First-principles data

Crystal	System	Method	Remark	Result
Ru (0001), bare	reaction TiCl4 → TiCl3* + Cl* at a full inhibitor layer of acetylacetone (enol) (bound by Hacac → C5H7O2* + ½ H2; 2.5 per nm²), 1.57 nm² supercell	r²SCAN+rVV10	not checked against measurements; other bonds change too; the inhibitors move aside, over an unknown barrier	ΔE, separated reactants → adsorbed products -1.27 eV
dissociation of adsorbed CNH into adsorbed CN and H on Mo(110)	-	rev-vdW-DF2	not checked against measurements	surface reaction energy ΔE, each adsorbate in its own cell -0.74 eV
amorphous SiO₂ with 4.1×10¹⁴ OH/cm²	reaction O-H* + Hf(NEtMe)4 → O-Hf(NEtMe)3* + HNEtMe (Hf(NEtMe)4 = tetrakis(ethylmethylamido)hafnium) at a full inhibitor layer of (dimethylamino)trimethylsilane (bound by SiMe3(NMe2) + H* → SiC3H9* + C2H7N; 2.8 per nm²), 1.45 nm² supercell	HSE06-D3(BJ)//r²SCAN+rVV10	not checked against measurements; one patch of a glass that a learned potential made; the separated products may be too high; the slab has a lower form	reaction energy between isolated reactants and isolated products 0.25 eV